First-principles data

| Crystal | Space group | Theory | Mean atomic volume [Å3/atom] |
|---|---|---|---|
| PbLa2TiO6 | R-3 | r2SCAN | 15.0 |